Simulation summary

According to PBEsol, K₂NbRuO₆ (space group Fm3̄m) has a near-Fermi-level density of states (DOS, window half-width ≈ 0.2 eV) of 0.516 states/eV per atom.